First-principles data

| crystal | space group | theory | result |
|---|---|---|---|
| CaCoIrGe2 | I-4m2 | r²SCAN | shortest Co–Ge bond length 2.40 Å; shortest Ir–Ge bond length 2.40 Å; shortest Ca–Ge bond length 3.15 Å |
| YTaFe₄ | F-43m | r²SCAN | NN Fe–Fe separation 2.51 Å; shortest Ta–Fe bond length 2.95 Å; shortest Y–Fe bond length 2.95 Å |
| TiMo₁₁ | Cmmm | r²SCAN | NN Mo–Mo separation 2.71 Å; shortest Ti–Mo bond length 2.73 Å |
| BaEuCu₂Sb₂ | P-3m1 | r²SCAN+rVV10 | shortest Cu–Sb bond length 2.61 Å; shortest Eu–Cu bond length 3.27 Å; shortest Ba–Sb bond length 3.54 Å |
| GaBi | Fm-3m | r²SCAN+rVV10 | shortest Ga–Bi bond length 2.95 Å |
| C4H13GaN2 | P-1 | r²SCAN+rVV10 | shortest N–H bond length 1.03 Å; shortest H–C bond length 1.09 Å; NN N–N separation 1.44 Å; shortest Ga–C bond length 1.96 Å |
| KYHP₃O₁₀ | P-1 | r²SCAN | shortest H–O bond length 1.02 Å; shortest P–O bond length 1.49 Å; shortest Y–O bond length 2.29 Å; shortest K–O bond length 2.69 Å |
| CsKAu₂Se₂ | Amm2 | r²SCAN+rVV10 | shortest Au–Se bond length 2.43 Å; shortest K–Au bond length 3.41 Å; shortest Cs–Se bond length 3.49 Å |